DFT results

[rVV10] SnBa2Te3 in P-3m1, #164: calculated band gap = 1.34 eV
[DFT-PBEsol] Li4BaSb2 in R-3m, #166: hole mass (harmonic mean over directions) = 0.319 m_e
[SevenNet-l3i5 (machine-learned potential)] Ti2In2O7 in C2/m, #12, -1% isotropic strain within the (001) plane: energy relative to the unstrained cell = 1.567 meV/atom, mean in-plane stress, positive in tension = -1.779 GPa
[DFT (r2SCAN)] As2S2Te in I4/mmm, #139, keeping the Sb2S2Te lattice: mean distance to the nearest neighbour = 2.781 Å, mean distance from the As site to its 4 nearest neighbours = 2.536 Å
[DFT-PBEsol] PtNi3Co2Ge6 in Pm, #6: calculated band gap = 0.00 eV
[DFT (r2SCAN)] V3WSi2C6 in P3m1, P3m1 order with 33% unlike pairs (remark: doubtful: it includes the strain energy of another functional's geometry): energy relative to the P3m1 order with 0% unlike pairs = -17.17 meV/atom
[DFT (r2SCAN)] AlNiRu in P3m1, #156 (remark: doubtful): volume = 13.0 Å³ per atom
[DFT-PBEsol] HfGeSi2O8 in P3, #143: formation energy = -2.55 eV per atom